Computed values

amorphous InGaZnO4 (cooled at 3 K/ps), Zn atom (bonded to 4 O; 2.66 Å from the defect) at an O vacancy holding one H (charge +1; as H on metal; the missing O was bonded to 3 In and 1 Zn; nearest metals In at 2.1 Å, In at 2.1 Å, In at 2.5 Å, Zn at 2.7 Å and Ga at 3.1 Å) by DFT (r2SCAN) (remark: not checked against measurements; a learned potential made the glass; without the cell's charged background, about 0.2 eV higher per unit of positive charge; with the core hole its sign may differ) → Zn 1s binding energy shift in the initial-state approximation, relative to the Zn mean in the pristine film 0.37 eV, initial-state Zn 1s core-level shift (CLS) from the same atom's binding energy in the pristine structure 0.35 eV